DFT results

At the DFT-LDA level, wurtzite AlN with 83.3% Ga on the cation sublattice (single-domain, fully relaxed Ga$_{40}$Al$_8$N$_{48}$ supercell, one special quasi-random structure) (remark: the same calculation in r2SCAN+rVV10 missed its lab check) shows a piezoelectric coefficient d$_{33}$ of 3.0 pm/V, a piezoelectric coefficient d$_{31}$ of -1.6 pm/V, a piezoelectric coefficient d$_{15}$ of -3.5 pm/V and an effective piezoelectric coefficient d33,f of a clamped film along c of 2.22 pm/V. According to r²SCAN+rVV10, wurtzite Ga$_{0.75}$Sc$_{0.25}$N with 4.17% Gd on the cation sublattice (single-domain, fully relaxed Ga$_{34}$Sc$_{12}$Gd$_2$N$_{48}$ supercell, one special quasi-random structure) (remark: this method missed its lab check) has a piezoelectric coefficient d$_{33}$ of 11.0 pm/V, a piezoelectric coefficient d$_{31}$ of -4.4 pm/V, a piezoelectric coefficient d$_{15}$ of -3.8 pm/V and an effective piezoelectric coefficient d33,f of a clamped film along c of 6.76 pm/V. At the DFT (r2SCAN) level, wurtzite-phase Al$_{0.67}$Sc$_{0.33}$N in which phosphorus occupies 8.33% of the anion positions (single-domain, fully relaxed Al$_{32}$Sc$_{16}$P$_4$N$_{44}$ supercell, one special quasi-random structure) (remark: the same calculation in r2SCAN+rVV10 missed its lab check) shows a piezoelectric coefficient d$_{33}$ of 11.4 pm/V, a piezoelectric coefficient d$_{31}$ of -4.3 pm/V, a piezoelectric coefficient d$_{15}$ of -2.4 pm/V and an effective piezoelectric coefficient d33,f of a clamped film along c of 7.45 pm/V. At the DFT (r2SCAN) level, polar orthorhombic ZrO$_2$ (space group Pca2_1) with 6.25% of the cations replaced by Sc and 6.25% by Ta (zero stress, single Zr$_{28}$Sc$_2$Ta$_2$O$_{64}$ SQS, single domain, axis 1 ∥ long axis, axis 3 ∥ P (fluorite reference)) (remark: not checked against measurements) shows a piezoelectric coefficient d$_{33}$ of -1.8 pm/V, a piezoelectric coefficient d$_{31}$ of -4.7 pm/V, a piezoelectric coefficient d$_{32}$ of -2.8 pm/V, a piezoelectric coefficient d$_{15}$ of -4.2 pm/V, a piezoelectric coefficient d$_{24}$ of 8.6 pm/V and an effective piezoelectric coefficient d33,f of a clamped film along c of -3.95 pm/V.